Calculated properties

Task: estimate the MACE-MPA-0 (machine-learned potential) result for Ni2PdSn in Cmcm, No. 63.
Answer: energy of formation -0.2 eV per atom

Q: What does G0W0+BSE give for SrCaNBr in P63mc?
A: The binding energy of the lowest direct exciton is 0.643 eV, the energy of the lowest bright exciton is 3.260 eV and the refractive index at 589 nm with excitons is 2.237.